Formula, Space group, Case, Functional, Remark, Result
NaCl, Immm, "Se substituting for Cl, under +0.75% of biaxial strain in the (110) plane, 1 in 16", revTPSS, -, total magnetization of the cell 1 Bohr magnetons; maximum local spin moment 0.496 Bohr magnetons
tetragonal Ta₃Ag₂, "I4/mmm, tetragonal", "(110) slab, 7.1 Å thick layer", DFT-HSE06, doubtful: it includes the strain energy of another functional's geometry, γ_surf 2.0 J m⁻²
hexagonal Mg₁₅Y, "P-6m2, hexagonal", "Pb(Mg) defect (site 1 of 5), substituted fraction x = 1/45", r²SCAN+SOC, -, average DOS within approximately ±0.4 eV of the Fermi level 0.460 states/eV per atom
BaCuGe3, I4mm, "(100) surface, 6.8 Å film", DFT-HSE06, -, WF 3.7 eV
MgCdZn₃Te₅, -, "(010) thin film, slab thickness of about 9 Å, indexed in the ordered cell, Te atoms nearest the surface replaced with O", DFT-PBEsol, -, EA 4.2 eV
Ca2CoIn8, P4/mmm, "neutral In vacancy (site 1 of 3), 33-atom cell", BEEF-vdW, -, average DOS within approximately ±0.4 eV of the Fermi level 0.534 states/eV per atom
hexagonal Pd₂Sn₃, "P6₃/mmc, hexagonal", "(0001) slab, 19.5 Å thick layer", DFT-PBEsol, -, γ_surf 0.9 J m⁻²
Au₅Ag₆Ga, -, "(001) thin film, t_film ≈ 12 Å, surface ∥ parent {110}_tet", DFT-r2SCAN, doubtful, average DOS within approximately ±0.2 eV of the Fermi level 0.298 states/eV per atom
La8IrPt5, I-4, -, DFT-HSE06, -, E_form -1.1 eV atom⁻¹
triclinic AgAuHgO₄, "P-1, triclinic", -, MACE-MPA-0 (machine-learned potential), -, bulk modulus K 82 GPa
monoclinic NbW₃S₈, "Pm, monoclinic", "Cl(S) defect (site 7 of 8), substituted fraction x = 1/32", r²SCAN+D3(BJ), -, cell parameter a 6.360 Å; lattice constant b 3.215 Å; unit-cell parameter c 11.10 Å; average nearest-neighbor distance at the 3-coordinate dopant site 2.472 Å; relative change in volume per atom 0.058 %
monoclinic La₂Pt₈P, "Cm, monoclinic", -, r²SCAN+SOC, -, average DOS within approximately ±0.4 eV of the Fermi level 0.438 states/eV per atom
tetragonal InSn₃Te₄, "P4/mmm, tetragonal", "neutral v(Te) defect (next to 6 Sn), 32-atom supercell", DFT-PBEsol, -, average DOS within approximately ±0.4 eV of the Fermi level 0.306 states/eV per atom
triclinic Pb₇Se₆Te, "P-1, triclinic", -, AM05, -, calculated largest energy gap near the Fermi level 0.431 eV; calculated electronic gap between occupied and empty levels 0.431 eV
tetragonal Si₄CGe₃, "I-42m, tetragonal", "(100) slab, 7.9 Å thick layer", DFT-r2SCAN, -, ⟨d_NN⟩ 2.138 Å; vertical distance between the film's topmost and bottommost nuclei 6.106 Å; minimum interatomic distance 1.942 Å
tetragonal Rh₄InSn₆, "I-42m, tetragonal", "(100) slab, 10.3 Å thick layer", DFT-HSE06, -, WF 4.4 eV
orthorhombic TiW₃N₄, "Imm2, orthorhombic", "neutral v(W) defect (site 1 of 2), 32-atom supercell", DFT-PBEsol, -, average DOS within approximately ±0.4 eV of the Fermi level 0.252 states/eV per atom
MnPd3Al4, P4/mmm, "(110) surface, 6.3 Å film", DFT-r2SCAN, -, magnetization M 0.5 μB/atom
tetragonal FeNi₂S₄, "I4₁/amd, tetragonal", -, HLE17, -, average DOS within approximately ±0.4 eV of the Fermi level 0.589 states/eV per atom
B11 TiAu, "P4/nmm, tetragonal", "Y(Ti) defect, substituted fraction x = 1/16", DFT-r2SCAN, -, average DOS within approximately ±0.4 eV of the Fermi level 0.585 states/eV per atom
tetragonal Cs₂RbTcO₄, "I-42m, tetragonal", -, DFT-PBEsol, -, cell volume per atom 23 Å3/atom
tetragonal ScZr₃Cu₄, "P4/mmm, tetragonal", "(110) slab, 6.8 Å thick layer", r²SCAN+SOC, doubtful: it includes the strain energy of another functional's geometry, γ_surf 1.6 J m⁻²
orthorhombic ScSn₂Ge, "Cmcm, orthorhombic", -, PET-MAD-S 1.6 (machine-learned potential), -, E_form -0.3 eV atom⁻¹
orthorhombic Sc₂WBiO₈, "Cmmm, orthorhombic", -, r²SCAN+rVV10, -, E_form -2.7 eV atom⁻¹